Calculated properties

crystal	theory	remark	result
CdTe (110)/GaBO3 (10-11)	r2SCAN+rVV10 with HSE06 band edges	-	hole barrier from CdTe into GaBO3 3.27 eV; electron barrier from GaBO3 into CdTe -1.75 eV
InGaAs2 (100) [zincblende (110)]/ZnSnP2 (110)	HSE06	not checked against measurements	hole barrier from InGaAs2 into ZnSnP2 0.45 eV; electron barrier from ZnSnP2 into InGaAs2 -0.69 eV
SrMnO3 (100)/TiO2 (112) [I4_1/amd]	r2SCAN+rVV10 with HSE06 band edges	-	hole barrier from SrMnO3 into TiO2 0.63 eV; electron barrier from TiO2 into SrMnO3 -1.02 eV
F-43m AlAs(111)A on F-43m InP(111)B, fit 3	r2SCAN+rVV10	not checked against measurements	hole barrier from AlAs into InP -0.21 eV; electron barrier from InP into AlAs 0.41 eV
AgI (100)/CuInTe2 (001), fit 3	r2SCAN+rVV10 with HSE06 band edges	not checked against measurements	hole barrier from AgI into CuInTe2 -0.61 eV; electron barrier from CuInTe2 into AgI 0.83 eV
BaSrTi2O6 (110) [perovskite (100)]/PrOBr (001)	r2SCAN+rVV10 with HSE06 band edges	4f levels left out	hole barrier from BaSrTi2O6 into PrOBr 1.49 eV; electron barrier from PrOBr into BaSrTi2O6 -0.58 eV
BaWO4 (101)/rhombohedral InSe (0001)	r2SCAN+rVV10 with HSE06 band edges	-	hole barrier from BaWO4 into InSe -1.08 eV; electron barrier from InSe into BaWO4 4.02 eV
GdVO4 (100)/hexagonal MoTe2 (0001)	r2SCAN+rVV10 with HSE06 band edges	4f levels left out	hole barrier from GdVO4 into MoTe2 -3.45 eV; electron barrier from MoTe2 into GdVO4 -0.20 eV